1. ionizing electron–AlCl(OH) collision producing AlCl + OH⁺ + 2e in the gas phase: r2SCAN-D4//ωB97X-D3(BJ) (remark: not checked against measurements) thermodynamic threshold energy at 0 K 16.62 eV
2. m-hafnia, W(i), charge +3, spin 1/2, about C1 symmetry, nucleus: O with 1 W at 2.03 Å and 3 Hf at 2.14 to 2.22 Å, 2.03 Å from the atom with the most spin: hybrid DFT (HSE06) ¹⁷O principal hyperfine coupling constant (smallest in magnitude) 2.90 MHz, ¹⁷O HFC principal value Aii (second largest in magnitude) 6.16 MHz, principal component of A(¹⁷O) with the largest absolute value -9.13 MHz, core correction A1c to the ¹⁷O Fermi-contact hyperfine coupling 1.69 MHz